DFT results

Task: estimate the PBE+D3(BJ) result for MoW2S5Se (space group Cm, #8) (ε_[010] = -2%, uniaxial).
Answer: lattice constant a 12.39 Å, b-axis lattice constant 3.115 Å, lattice parameter c 9.558 Å, crystal density 7.388 g/cm3, mean distance to the closest neighbouring atom 2.409 Å and smallest first-neighbour distance of tungsten 2.392 Å

Task: estimate the PET-OMat-S (machine-learned potential) result for Ge3Si3N8 (space group Pm, #6).
Answer: E_f -0.62 eV/atom